DFT results

| Formula | Space group | Method | Result |
|---|---|---|---|
| orthorhombic FrGeH3 | Pmn21, #31 | r2SCAN+rVV10 | mean atomic volume 19.9 Å³/atom |
| monoclinic Sc6SnTe5 | C2/m, #12 | r2SCAN+rVV10 | Sc 3d contribution to N(E_F) in states per eV per Sc atom 1.02; Sn 5s contribution to N(E_F) in states per eV per Sn atom 0.005; Sn 5p contribution to N(E_F) in states per eV per Sn atom 0.081; Te 5s contribution to N(E_F) in states per eV per Te atom 0.005; Te 5p contribution to N(E_F) in states per eV per Te atom 0.060 |
| tetragonal VCo2Ni | P4/mmm, #123 | r²SCAN | minimum Co–Ni interatomic distance 2.48 Å; minimum V–Co interatomic distance 2.48 Å |
| tetragonal Pd2AuAl2 | P4/mbm, #127 | r²SCAN | ω_p 5.95 eV; root-mean-square Fermi velocity 8.56 ×10⁵ m/s; ρλ 13.2 ×10⁻¹⁶ Ω m²; lowest Drude plasma frequency 5.75 eV; maximum plasma energy ħω_p 6.34 eV; resistivity × MFP along the best axis 9.42 ×10⁻¹⁶ Ω m² |